Calculated properties

The ligand transfer O* + CCl4 → O-CCl3* + Cl*, which hands Cl to a top Hf atom (originally bonded to 6 O) on HfO2(-111) (monoclinic phase, bare surface) (1.31 nm² surface cell) was studied in r²SCAN+rVV10 (remark: not checked against measurements), where its pre-reaction adsorption energy, negative for a bound state equals -0.85 eV.

Within r²SCAN on r²SCAN+rVV10 geometries, a surface Ni atom (bonded to 4 Si, and to 2 C of the adsorbate; 0.2 Å above the adsorbate-free surface's top heavy atom) beside intact adsorbed benzene on bare NiSi(010), in the setting Pnma, whose b is the shortest axis (coverage 0.89 per nm²) (remark: the thin slab distorts; the surface is metastable, as it has a lower form) is found to have a net Bader charge of the nickel atom in the ground state of -0.33 e and a q_Bader(Ni) with the core hole (hole charge included) of 0.01 e.

The band of the bend of SiH bonded to three Si (2 modes per cell) at the reacting site after the step GeH4(g) → GeH3* + H* (at an adatom and the nearest rest atom (bare Si and bare Si)) on clean Si(111)-2×2 with adatoms (cell area 1.5 nm²) was studied in rev-vdW-DF2 (remark: the product may have lower forms), where its intensity-weighted mean harmonic frequency equals 603 cm⁻¹.

A C atom (bonded to O, and to 3 Rh of the surface) of intact adsorbed CO on uncovered (111) face of rhodium (adsorbate coverage of 1.01 per nm²) was studied in PBEsol ΔSCF on r²SCAN+rVV10 geometries, where its C 1s core-level binding energy (CLBE, Fermi-level reference, aligned to one measured peak) equals 285.38 eV.

Within r²SCAN+rVV10, the reaction N-H* + MoOF4 → N-MoOF3* + HF on amorphous Si3N4 with 4.3 NH2 and 4.3 NH per nm² (1.16 nm² cell) (remark: this method missed its lab check on barriers; an electron probably moves on adsorption; its edge-sharing tetrahedra may be unusually reactive; one patch of a glass that a learned potential made; the slab has a lower form) is found to have an Ea from the adsorbed state of 0.87 eV.

Within r²SCAN+rVV10, La,Nb-codoped polar orthorhombic ZrO2 (Pca2₁) with 6.25% La and 6.25% Nb on the cation sites (zero stress, single Zr28La2Nb2O64 SQS, homogeneous polarization switching via Pbcm, O ions crossing the cation planes) is found to have an average anion displacement relative to the cations of 0.718 Å and an effective anion charge averaged over the switching path of -2.02 e.

An O atom (bonded to 4 Zn; 3.29 Å from the defect) at an O vacancy (charge +2; the missing O was bonded to 4 Zn; nearest metals Zn at 2.4 Å, Zn at 2.5 Å, Zn at 2.5 Å, Zn at 2.6 Å and Zn at 2.8 Å) in amorphous In-Zn mixed oxide with a molar In-to-Zn ratio of 1:3 was studied in LAK on r²SCAN geometries (remark: such values missed their lab check; a learned potential made the glass; the sign means little, as η is near 1), where its C_Q (e²qQ/h) of ¹⁷O equals 2.01 MHz.

MoO2Cl2 adsorbed on a full inhibitor layer of dichlorodimethylsilane (bound by SiMe2Cl2 + H* → SiC2H6Cl* + HCl; 2.8 per nm²), less one molecule per cell, on amorphous SiO2 with 4.1 OH per nm² (1.45 nm² cell) was studied in optB88-vdW//r²SCAN+rVV10 (remark: not checked against measurements; one patch of a glass that a learned potential made; the slab has a lower form), where its molecular adsorption energy, E(surface + molecule) − E(surface) − E(molecule) equals -0.76 eV.

polar orthorhombic (Pca21) ZrO2 with Sr on 3.12% of the cation sites and compensating vacancies on 1.56% of the O sites ((111) film at +3% biaxial strain, one quasi-random Zr31SrO63 cell, single domain, axis 1 the long one and 3 along the polarization as counted from fluorite) was studied in r²SCAN+rVV10 (remark: not checked against measurements), where its clamped-film piezoelectric coefficient d33,f along the film normal equals 10.04 pm/V.

K4Au7Ge2 in #166 (r2SCAN-optimized geometry) was studied in DFT-PBEsol, where its ρ₀λ product along a (constant mean free path approximation) equals 50.9 ×10⁻¹⁶ Ω m², its product of bulk resistivity and electron mean free path for current along c, with constant mean free path equals 29.5 ×10⁻¹⁶ Ω m² and its ρλ (constant λ, from direction-averaged σ) equals 41.0 ×10⁻¹⁶ Ω m².

C substituting for one Si atom in the outermost atomic layer of Si-terminated NiSi2(111) (off-site relaxation of C) was studied in RPBE on rescaled rev-vdW-DF2 geometries (remark: the same calculation in rev-vdW-DF2 missed its lab check on pure metals), where its substitution energy E_subst with CH4 gas minus 2 H2 as the C source and solid Si as the Si sink equals 4.55 eV.

Within transition-state theory on HSE06-D3(BJ)//r²SCAN+rVV10, the reaction Mo(cht)(CO)3 → Mo(cht)(CO)2* + CO (Mo(cht)(CO)3 = tricarbonyl(cycloheptatriene)molybdenum) at a full inhibitor layer of acetylacetone (enol) (bound by Hacac + OH* → C5H7O2* + H2O; 3.6 per nm²) on OH-terminated amorphous Al2O3 (7.2 OH nm⁻²) (surface cell area 1.11 nm², p = 10 Pa) (remark: not checked against measurements; a surface atom is drawn up, over an unknown barrier; an unconfirmed saddle; one patch of a glass that a learned potential made; the slab has a lower form; with estimated vibrations) is found to have a common logarithm of the forward reaction rate coefficient (per second, from the adsorbed state) at 250 °C of -15.3.